DFT results

SrAu4Sn12 [Im-3, #204] was studied in DFT-r2SCAN, where its volume equals 26.4 Å^3/atom.

Mg14AlSn [Amm2] was studied in DFT-r2SCAN, where its density of states at the Fermi level with spin-orbit coupling equals 0.39 per eV per atom.

RbAgCeCl6 [P-31c, #163] was studied in r2SCAN+rVV10 shifted to the HSE06 gap, where its theoretical offset of the absorption onset above the band gap equals 0.11 eV, its photon energy at which the direct absorption coefficient reaches 10 μm⁻¹ equals 2.25 eV, its α at 589 nm (direct transitions only) equals 0.43 per μm and its ideal PCE at 0.5 μm absorber thickness (direct transitions only) equals 12.5 %.

MnNiRuSn [F-43m, #216] was studied in DFT-r2SCAN, where its wavelength of the dip in reflectivity equals 420 nm and its reflectivity at the dip equals 40 %.

Y3Al5 [Cmcm, #63] was studied in DFT-r2SCAN, where its ε2 at 3 eV excluding the intraband (Drude) term equals 13 and its ε2 at 5 eV excluding the intraband (Drude) term equals 8.8.

Within DFT-r2SCAN, Cs2SrPbF6 [Fm-3m, #225] is found to have a main component Vzz of the EFG tensor at Cs of 0.00 ×10²¹ V/m², a main component Vzz of the EFG tensor at Sr of 0.00 ×10²¹ V/m², a main component Vzz of the EFG tensor at Pb of 0.00 ×10²¹ V/m², a main component Vzz of the EFG tensor at F of 1.42 ×10²¹ V/m² and a F quadrupolar asymmetry parameter ηQ of 0.00.

LaFe4Al [Cmmm, #65] was studied in DFT-r2SCAN, where its magnetization M equals 0.00 μB per atom.

La5Ru2Ag [I4/mcm, #140] was studied in DFT-r2SCAN, where its plasma frequency ωp equals 2.58 eV, its Fermi velocity vF (rms) equals 3.10 ×10⁵ m/s, its λ × ρ0 equals 24.6 ×10⁻¹⁶ Ω m², its lowest Drude plasma frequency equals 2.47 eV, its Drude plasma energy (maximum over directions) equals 2.78 eV and its product of bulk resistivity and mean free path (ρ0λ) along the optimal axis equals 22.3 ×10⁻¹⁶ Ω m².

NaLiBeF4 [Pnma, #62] was studied in DFT-r2SCAN, where its average net Bader charge per Na atom equals 0.91 e, its average net Bader charge per Li atom equals 0.92 e, its average net Bader charge per Be atom equals 1.78 e and its average net Bader charge per F atom equals -0.90 e.

Within DFT-r2SCAN, Ca7TaSi2N9 [P2_1/m, #11] is found to have a ΔE_hull of 0.0 meV per atom, a crystal binding energy relative to isolated atoms of 5.37 eV atom⁻¹, a ρ of 4.01 g/cm^3 and a SOC-corrected formation energy of -1.420 eV atom⁻¹.

CuCd2F8 [C2/m, #12] was studied in DFT-HSE06, where its max abs(m) in Cu atomic spheres equals 0.66 Bohr magnetons and its max abs(m) in F atomic spheres equals 0.11 Bohr magnetons.

C14 PuOs2 was studied in DFT-r2SCAN, where its magnetic moment on the plutonium atom equals 4.65 Bohr magnetons.

SbAs [R-3m, #166] was studied in r2SCAN+rVV10, where its dNN(Sb–As) equals 2.71 Å.

Y5SiS4 [I4/m, #87] was studied in DFT-r2SCAN, where its ε2 at 3 eV excluding the intraband (Drude) term equals 5.5 and its ε2 at 5 eV excluding the intraband (Drude) term equals 4.8.

TiNiGa [P-6m2, #187] was studied in DFT-r2SCAN, where its main component Vzz of the EFG tensor at Ti equals -4.68 ×10²¹ V/m², its Ti quadrupolar asymmetry parameter ηQ equals 0.00, its magnitude of the Ti quadrupole coupling constant equals 27.9 MHz, its Ti NQR frequency ν_NQR (highest line) equals 5.99 MHz, its main component Vzz of the EFG tensor at Ni equals 5.34 ×10²¹ V/m² and its Ni quadrupolar asymmetry parameter ηQ equals 0.00.

Ti8Sb [I4/mmm, #139] was studied in DFT-r2SCAN, where its rigidity modulus equals 45.9 GPa, its Young's modulus E equals 122 GPa, its Poisson's ratio ν equals 0.33, its ρ equals 5.29 g/cm^3, its bulk modulus B equals 117 GPa and its universal elastic anisotropy (AU) equals 4.7.

Within DFT-r2SCAN, MgInGa2 [Pmmn, #59] is found to have a formation enthalpy of -0.01 eV atom⁻¹.

Within r2SCAN+rVV10, Cs6SrCl8 [R-3, #148] is found to have a formation enthalpy of -2.43 eV atom⁻¹.

SrScSi [P4/nmm] was studied in DFT-r2SCAN, where its number of 3d electrons per scandium atom in filled states equals 1.9, its centroid of the occupied Sc 3d PDOS (EF = 0) equals -1.56 eV, its number of 3p electrons per silicon atom in filled states equals 3.9 and its centroid of the occupied Si 3p PDOS (EF = 0) equals -2.00 eV.

Within DFT-r2SCAN, Pd2InBi [P4/mmm, #123] is found to have a main component Vzz of the EFG tensor at Pd of -2.25 ×10²¹ V/m², a Pd quadrupolar asymmetry parameter ηQ of 0.00, a magnitude of the Pd quadrupole coupling constant of 36.0 MHz, a Pd NQR frequency ν_NQR (highest line) of 10.8 MHz, a main component Vzz of the EFG tensor at In of 5.89 ×10²¹ V/m² and an In quadrupolar asymmetry parameter ηQ of 0.00.

ScVO3 [Pnma] was studied in r2SCAN+U, where its single-crystal elastic constant C44 equals 60.5 GPa, its single-crystal elastic constant C55 equals 79.7 GPa and its single-crystal elastic constant C66 equals 88.5 GPa.

GeSbS [Pnna] was studied in r2SCAN+rVV10, where its band center ε_5p − E_VBM of occupied Sb states equals -2.15 eV, its number of 3p electrons per sulfur atom in filled states equals 4.5 and its band center ε_3p − E_VBM of occupied S states equals -2.64 eV.

Within DFT-r2SCAN, CrNi9Al2 [P4/mmm, #123] is found to have a net magnetization of 0.022 T and a Fermi-level spin polarization of 81 %.

Within DFT-r2SCAN, Hf6ZnGa [P4/mmm, #123] is found to have a number of 4p electrons per gallium atom in filled states of 2.5 and a centroid of the occupied Ga 4p PDOS (EF = 0) of -2.69 eV.